Computed values

the aqueous cleavage of the Si-N bond of SiCl(OH)2-NHSiH3 (a cluster model of nitride with leftover Cl) by acid hydrolysis with H3O⁺, 3 further explicit waters, etchant at 1 mol/L, associative path by ωB97M-V/C-PCM//B3LYP-D4 (remark: this method missed its lab check; the change with temperature is unreliable; ωB97M-V's Si-N barriers are far below those from measured etch rates) → log10 of the Eyring rate constant per bond (s⁻¹) at 80 °C and 1 M etchant 3.8, log10 of the Eyring rate constant per bond (s⁻¹) at 160 °C and 1 M etchant 3.6
aqueous Si-Ge scission with HF as the etching species (SiH2(OH)-GeH3 cluster for SiGe), associative pathway, 3 additional explicit waters, etchant concentration 1 mol/L by PBE0-D3(BJ)/SMD//B3LYP-D4 (remark: this method missed its lab check; the change with temperature is unreliable; ωB97M-V's barriers for Ge and SiGe are far above those from measured etch rates) → log10 of the Eyring rate constant per bond (s⁻¹) at 80 °C and 1 M etchant 2.0
aqueous-phase Si–O bond scission by HF + H3O⁺ in the SiO2 model cluster SiF3-OSi(OSiH3)3, reactants plus 3 explicit H2O, preformed etchant complex conc. 1 M, associative mechanism by ωB97M-V/C-PCM//B3LYP-D4 (remark: this method missed its lab check; the change with temperature is unreliable) → log10 of the reaction rate per bond in 1/s from the Eyring equation at 80 °C with the preassociated etchant complex at 1 M 1.2
wet-etch step in which aqueous F⁻ breaks the Si-Ge bond of the SiGe cluster model Si(GeH3)(OH)2-GeH3, associative pathway, 3 additional explicit waters, etchant concentration 1 mol/L by r2SCAN-D4/SMD//B3LYP-D4 (remark: this method missed its lab check; the change with temperature is unreliable; ωB97M-V's barriers for Ge and SiGe are far above those from measured etch rates) → log10 of the Eyring rate constant per bond (s⁻¹) at 80 °C and 1 M etchant 5.2
aqueous cleavage of the Si-O bond of Si(OH)2-O in the ring Si(OH)2O(Si(OH)2O) (a cluster model of strained SiO2) by OH⁻, associative pathway, 3 additional explicit waters, etchant concentration 1 mol/L by PBE0-D3(BJ)/SMD//B3LYP-D4 (remark: this method missed its lab check; the change with temperature is unreliable) → log10 of the Eyring rate constant per bond (s⁻¹) at 80 °C and 1 M etchant 6.7
Si(NHSiH3)2(NH2)-NH2 + HF reaction in water (Si–N bond breaking, silicon nitride cluster model), associative pathway, 3 additional explicit waters, etchant concentration 1 mol/L by r2SCAN-D4/SMD//B3LYP-D4 (remark: this method missed its lab check; the change with temperature is unreliable; ωB97M-V's Si-N barriers are far below those from measured etch rates) → log10 of the Eyring rate constant per bond (s⁻¹) at 80 °C and 1 M etchant 9.5
the aqueous cleavage of the Zr-O bond of Zr(OH)3-OZr(OH)3 (a cluster model of ZrO2) by H3PO4, 3 further explicit waters, etchant at 1 mol/L, a path on which the metal first binds the new group by r2SCAN-D4/SMD//B3LYP-D4 (remark: this method missed its lab check; the change with temperature is unreliable; the metal has fewer neighbors than in many solids, so may react far more easily than its film; the metal may hold too few waters; ωB97M-V's barriers on metals are below measured ones; forms with a further bridge, which can be much lower, were left out) → log10 of the Eyring rate constant per bond (s⁻¹) at 80 °C and 1 M etchant 3.2, log10 of the Eyring rate constant per bond (s⁻¹) at 160 °C and 1 M etchant 4.5
the aqueous cleavage of the Ti-O bond of Ti(OH)3-OSi(OH)3 (a cluster model of a silicate of Ti) by HCl, 3 further explicit waters, etchant at 1 mol/L, its parts already together, a path on which the metal first binds the new group by LC-ωPBE-D3(BJ)/SMD//B3LYP-D4 (remark: this method missed its lab check; the change with temperature is unreliable; the metal has fewer neighbors than in many solids, so may react far more easily than its film; the metal may hold too few waters; ωB97M-V's barriers on metals are below measured ones; forms with a further bridge, which can be much lower, were left out) → log10 of the reaction rate per bond in 1/s from the Eyring equation at 80 °C with the preassociated etchant complex at 1 M 6.4
the aqueous cleavage of the Y-O bond of YCl2(H2O)-OY(OH)2(H2O) (a cluster model of Y2O3) by H2O2 (keeping its O-O bond), 3 further explicit waters, etchant at 1 mol/L, a path on which the metal first binds the new group by LC-ωPBE-D3(BJ)/SMD//B3LYP-D4 (remark: this method missed its lab check; the change with temperature is unreliable; the metal has fewer neighbors than in many solids, so may react far more easily than its film; the metal may hold too few waters; ωB97M-V's barriers on metals are below measured ones; forms with a further bridge, which can be much lower, were left out) → log10 of the Eyring rate constant per bond (s⁻¹) at 80 °C and 1 M etchant 7.4
OH⁻-induced splitting of the Ti–O bond in a water-solvated titanium silicate cluster (Ti(OH)3-OSi(OH)3), with 3 extra water molecules treated explicitly, 1 mol L⁻¹ etchant, via hydrolysis by LC-ωPBE-D3(BJ)/SMD//B3LYP-D4 (remark: this method missed its lab check; the change with temperature is unreliable; the vibrations don't confirm a saddle; the metal has fewer neighbors than in many solids, so may react far more easily than its film; the metal may hold too few waters; ωB97M-V's barriers on metals are below measured ones; forms with a further bridge, which can be much lower, were left out) → log10 of the Eyring rate constant per bond (s⁻¹) at 80 °C and 1 M etchant 6.6
the aqueous cleavage of the Si-N bond of SiF3-N(SiH3)2 (a cluster model of silicon nitride) by H3PO4, 3 further explicit waters, etchant at 1 mol/L, associative path by PBE0-D3(BJ)/SMD//B3LYP-D4 (remark: this method missed its lab check; the change with temperature is unreliable; ωB97M-V's Si-N barriers are far below those from measured etch rates) → log10 of the Eyring rate constant per bond (s⁻¹) at 80 °C and 1 M etchant 5.4, log10 of the Eyring rate constant per bond (s⁻¹) at 160 °C and 1 M etchant 4.7
hydrolytic cleavage of the Si-Si bond of SiH2(OH)-SiH(SiH3)2 in liquid water (cluster model for Si), pure water, 3 explicit water molecules added, direct reaction, no adduct formed by PBE0-D3(BJ)/SMD//B3LYP-D4 (remark: this method missed its lab check; the change with temperature is unreliable) → log10 of the reaction rate per bond in 1/s from the Eyring equation for pure water at 80 °C -0.2, log10 of the reaction rate per bond in 1/s from the Eyring equation for pure water at 160 °C 0.6
hydrolytic scission of the Si–Si bond of the silicon model cluster SiH(SiH3)2-SiH3 in water with F⁻ assistance, associative pathway, 3 additional explicit waters, etchant concentration 1 mol/L by LC-ωPBE-D3(BJ)/SMD//B3LYP-D4 (remark: this method missed its lab check; the change with temperature is unreliable) → log10 of the Eyring rate constant per bond (s⁻¹) at 80 °C and 1 M etchant -9.2
the aqueous cleavage of the Zn-O bond of Zn(OH)(H2O)2-OIn(OH)2(H2O) (a cluster model of an oxide of In, Ga, Zn or Sn, such as IGZO or ITO) by water, 3 further explicit waters, in pure water, hydrolysis by ωB97M-V/C-PCM//B3LYP-D4 (remark: this method missed its lab check; the change with temperature is unreliable; the metal has fewer neighbors than in many solids, so may react far more easily than its film; the metal may hold too few waters; ωB97M-V's barriers on metals are below measured ones; forms with a further bridge, which can be much lower, were left out) → log10 of the reaction rate per bond in 1/s from the Eyring equation for pure water at 80 °C 6.1, log10 of the reaction rate per bond in 1/s from the Eyring equation for pure water at 160 °C 6.3
the aqueous cleavage of the In-O bond of In(OH)2(H2O)-OGa(OH)2(H2O) (a cluster model of an oxide of In, Ga, Zn or Sn, such as IGZO or ITO) by HCl, 3 further explicit waters, etchant at 1 mol/L, its parts already together, a path on which the metal first binds the new group by PBE0-D3(BJ)/SMD//B3LYP-D4 (remark: this method missed its lab check; the change with temperature is unreliable; the metal has fewer neighbors than in many solids, so may react far more easily than its film; the metal may hold too few waters; ωB97M-V's barriers on metals are below measured ones; forms with a further bridge, which can be much lower, were left out) → log10 of the reaction rate per bond in 1/s from the Eyring equation at 80 °C with the preassociated etchant complex at 1 M 7.6
Ge-H scission by HF2⁻ (aq., GeH(SiH3)F-H cluster for SiGe), associative pathway, 3 additional explicit waters, etchant concentration 1 mol/L by DLPNO-CCSD(T)/CBS//B3LYP-D4 plus ωB97M-V/SMD solvation (remark: this method missed its lab check; the change with temperature is unreliable; ωB97M-V's barriers for Ge and SiGe are far above those from measured etch rates) → log10 of the Eyring rate constant per bond (s⁻¹) at 80 °C and 1 M etchant -8.4